| Compound | Case | Theory | Remark | Thermodynamic transition level ε(0/-1) referenced to the valence band maximum of monoclinic HfO2 [eV] |
|---|---|---|---|---|
| an O vacancy with added N near the interface of monoclinic HfO2(001) on amorphous SiO2 | 0.5 Å into the monoclinic HfO2 from interface 2 | TASK | one site in one model; the same calculation in HSE06 missed its lab check | 1.52 |